1. bcc Mo bicrystal containing interstitial F at an asymmetric Σ75 boundary, (3 -4 0)∥(2 -11 10), misoriented by 52.2°, MLFF-screened site, rank 2 out of 129 counting from the most stable, areal solute concentration 0.67 atoms/nm²: r2SCAN + Landauer transport (remark: this method missed its lab check on pure metals' clean boundaries) change in specific resistance relative to the clean grain boundary 0.038 fΩ m², resistance-area product 0.983 fΩ m², average electron reflection coefficient, incident from the (3 -4 0) grain 54.0 %, average electron reflection coefficient, incident from the (2 -11 10) grain 53.3 %, Landauer conductance divided by cross-sectional area 0.5458 ×10¹⁵ S/m²
2. N interstitial at the asymmetric Σ75 (3 -4 0)/(2 -11 10) grain boundary in fcc Cu (misorientation 52.2°), MLFF-screened site, rank 2 out of 90 counting from the most stable, areal solute concentration 1.04 atoms/nm²: PBEsol + Landauer transport (remark: the same calculation in r2SCAN missed its lab check on pure metals' clean boundaries; may depend on the cell's size) change in specific resistance relative to the clean grain boundary 0.106 fΩ m², resistance-area product 0.301 fΩ m², mean reflection coefficient for electrons 26.0 %, Landauer conductance divided by cross-sectional area 0.8649 ×10¹⁵ S/m²